Simulation summary

r²SCAN+U gives the silver chromium fluoride Ag7CrF12 (space group No. 148) a volumetric mass density of 5.90 g/cm^3.
r2SCAN predicts that the barium silver aluminum silicide Ba2AgAl4Si3 (space group No. 115) has a volumetric mass density of 4.33 g/cm^3.
r2SCAN gives the strontium zirconium titanium oxide Sr4ZrTi3O12 (space group No. 123) a volumetric mass density of 5.14 g/cm^3.
r²SCAN+U gives SrCeEuNbO6 (space group P-1) a volumetric mass density of 6.41 g/cm^3.
r2SCAN predicts that intermetallic Fe2Ga (space group No. 194) has a volumetric mass density of 7.97 g/cm^3.
r2SCAN predicts that Ag1 As3 O12 Ti2 (space group No. 167) has a volumetric mass density of 4.01 g/cm^3.
r2SCAN predicts that As2 Cs2 F10 O1 (space group No. 11) has a volumetric mass density of 3.91 g/cm^3.
r²SCAN+U+rVV10 predicts that Cl3 O1 W1 (space group No. 136) has a volumetric mass density of 4.59 g/cm^3.
r2SCAN gives the calcium platinum zinc germanide CaPtZnGe2 (space group No. 119) a volumetric mass density of 7.97 g/cm^3.
r2SCAN predicts that intermetallic Y2NiPt3Ga4 (space group No. 115) has a volumetric mass density of 10.2 g/cm^3.
Experimentally, PuGa2 (P6/mmm) has a density of 9.77 g/cm³ (AlB2 type, X-ray). r2SCAN predicts that intermetallic PuGa2 (space group No. 191) has a volumetric mass density of 9.67 g/cm^3.
r2SCAN gives the indium aluminum fluoride InAlF4 (space group No. 140) a volumetric mass density of 4.41 g/cm^3.
r2SCAN gives PdAu3F9 (space group Cc) a volumetric mass density of 7.11 g/cm^3.
r2SCAN gives intermetallic Sr2Zn4AlSn3 (space group No. 115) a volumetric mass density of 5.87 g/cm^3.
r2SCAN predicts that Rb2SOF4 (space group Cmcm) (remark: elastically unstable) has a volumetric mass density of 3.51 g/cm^3.
r²SCAN+rVV10 gives Ba2LaSnS5 (space group Cmc21) a volumetric mass density of 4.55 g/cm^3.
r2SCAN predicts that the titanium vanadium carbide TiVC (space group No. 156) has a volumetric mass density of 5.17 g/cm^3.
r2SCAN predicts that Br1 Cs1 O4 (space group No. 141) has a volumetric mass density of 3.78 g/cm^3.
r2SCAN gives intermetallic Y5Co2Ag (space group No. 140) a volumetric mass density of 5.79 g/cm^3.
r²SCAN+U predicts that the vanadium oxide V5O12 (space group No. 5) has a volumetric mass density of 3.79 g/cm^3.
r²SCAN+rVV10 predicts that CaSn4Se6 (space group P1) has a volumetric mass density of 5.24 g/cm^3.
When MgTe (wurtzite, P63mc) is measured, the density is 3.85 g/cm³. r²SCAN+rVV10 predicts that the magnesium telluride MgTe (space group No. 87) (remark: elastically unstable) has a volumetric mass density of 3.23 g/cm^3.
r²SCAN+U predicts that AlW3O8 (space group P-1) has a volumetric mass density of 9.15 g/cm^3.
r2SCAN gives intermetallic Sc5HfIr6 (space group No. 71) (remark: elastically unstable) a volumetric mass density of 12.8 g/cm^3.
r²SCAN+rVV10 predicts that C16H12CdN6O4 (space group No. 15) has a volumetric mass density of 2.01 g/cm^3.
r2SCAN predicts that O12 P2 S1 Ti2 (space group No. 9) has a volumetric mass density of 2.77 g/cm^3.
r2SCAN predicts that the iron gallium silicide Fe12GaSi3 (space group No. 166) (remark: elastically unstable) has a volumetric mass density of 7.52 g/cm^3.
r2SCAN gives the strontium nickel zinc antimonide Sr2Ni4ZnSb3 (space group No. 115) a volumetric mass density of 7.09 g/cm^3.
r²SCAN+rVV10 predicts that intermetallic La3Bi7 (space group No. 65) has a volumetric mass density of 9.93 g/cm^3.
r2SCAN gives SrLa3O4Se3 (space group Amm2) a volumetric mass density of 5.62 g/cm^3.
r2SCAN predicts that Ba2In7Al (space group P-4m2) has a volumetric mass density of 6.23 g/cm^3.
r2SCAN gives intermetallic In6Ga2Sn (space group No. 12) (remark: elastically unstable) a volumetric mass density of 6.93 g/cm^3.